{"formula": "TaNbWMo", "sg": "#99", "xc": "GGA-PBEsol", "Θ_D (elastic) [K]": 327.8}
{"formula": "BaCaMgZn", "sg": "#216", "case": "Ba_Ca^{×} defect, simulation box of 32 atoms", "xc": "r²SCAN", "D(E) averaged from about 0.4 eV below to about 0.4 eV above E_F [states/eV per atom]": 0.809}
{"formula": "Al3Te4", "sg": "#12", "xc": "rev-vdW-DF2", "D(E) averaged from about 0.4 eV below to about 0.4 eV above E_F [states/eV per atom]": 0.216}
{"formula": "Lu3Pd4", "sg": "R-3", "case": "Au substituting for Pd (site 2 of 3), 1 in 16", "xc": "r2SCAN+D3(BJ)-ATM+SOC", "D(E) averaged from about 0.4 eV below to about 0.4 eV above E_F [states/eV per atom]": 0.467}
{"formula": "Lu3NiPd2Pb3", "sg": "P-6", "xc": "GGA-PBEsol", "formation energy per atom [eV per atom]": -0.59}
{"formula": "Au4Ag3Sn2(100) surface", "sg": "#12", "case": "8.7 Å thick film", "xc": "r²SCAN", "mean distance to the closest neighbouring atom [Å]": 2.789, "slab thickness d between the centres of the outermost atoms [Å]": 7.019, "shortest interatomic distance d_min [Å]": 2.756}
{"formula": "ScZn3AlO6", "sg": "#160", "xc": "GW (G₀W₀@r2SCAN)", "computed widest band gap in the vicinity of the Fermi level [eV]": 4.138, "computed gap between the highest occupied and lowest unoccupied levels [eV]": 4.138}
{"formula": "Zr3TiSe8", "sg": "R-3m", "case": "sheet, 1 layer", "xc": "HSE06+D3", "VBM depth below vacuum [eV]": 5.99}
{"formula": "Nb2V3Fe(10-10) surface", "sg": "#194", "case": "4.3 Å thick film", "xc": "r²SCAN", "mean distance to the closest neighbouring atom [Å]": 2.383, "slab thickness d between the centres of the outermost atoms [Å]": 2.330, "shortest interatomic distance d_min [Å]": 2.241}
{"formula": "AgCu6", "sg": "R-3", "xc": "HISS", "D(E) averaged from about 0.4 eV below to about 0.4 eV above E_F [states/eV per atom]": 0.218}
{"formula": "La8Ge5Sn", "sg": "#82", "case": "Si_Ge defect (site 1 of 2), 1 out of 10", "xc": "r²SCAN", "substitution energy [eV]": 0.50}
{"formula": "Ca2MnN3", "sg": "P-1", "xc": "PET-OMat-S (machine-learned potential)", "lowest q = 0 optical phonon frequency ν_opt (minus sign if imaginary) [cm^-1]": 123.7}